First-principles data

Ti₃SiN (space group Cmcm), calcium dissolved at low concentration by DFT (r2SCAN) (remark: it replaces Ti; with a chemical potential of -0.84 eV for the replaced atom) => E_sol relative to the pure solute element 2.13 eV
Nb9PdAs7 (space group P-6), (10-10) surface, ending in Nb (out of NbAs) over Nb and, on the other side, ending in As (out of NbAs) over As by DFT (r2SCAN) => average surface energy 1.71 J m-2, mean direction-averaged surface stress (tensile positive) 0.1 N/m
GaAs, point defect Au_Ga by DD-RSH-CAM (remark: further charges may be stable) => ε(-/0) − E_v 0.54 eV, E_c − ε(-/0) 0.99 eV, ε(2-/-) − E_v 0.97 eV, E_c − ε(2-/-) 0.56 eV [experiment: GaAs (F-43m): defect level above the valence band 0.4 eV (for Au, acceptor, Hall effect)]
D019 WIr₃, (101̄0) facet, top layer 2 Ir, then WIr by DFT (r2SCAN) => specific surface energy 3.07 J m-2
K₆Na₃AlSb₄ (space group P6₃/mmc), (0001) facet, top layer a half-occupied layer of K, then Na₃AlSb₃, from the bulk band edges by hybrid DFT (HSE06) => IP 2.81 eV
ErMnNi4 (space group F-43m), dilute Bi solute by DFT (r2SCAN) (remark: it replaces Mn; with a chemical potential of -0.41 eV for the replaced atom) => E_sol relative to the pure solute element 0.49 eV
Na₂RuO₃ (space group C2/c), (111) facet, top layer O, then O by DFT (r2SCAN) => E − E_VBM of occupied surface states 0.24 eV, energy separation of unfilled surface states below the conduction-band bottom 0.26 eV, directionally averaged tensile surface stress 0.2 N/m
ScCoGa2 (space group Cmcm), (010) surface, ending in Sc over 2 Ga by DFT (r2SCAN) => directionally averaged tensile surface stress 0.0 N/m